Computed values

C2H4/hydroxylated m-ZrO2(-111), bridging OH density 4.5 nm⁻² (not dissociated, surface concentration 0.75E14 cm-2) was studied in r2SCAN+rVV10, where its d_min(C_ads-Zr_surf) equals 3.00 Å, its largest change in C-C bond length on adsorption equals 0.007 Å and its largest change in C–H bond distance upon adsorption equals 0.003 Å.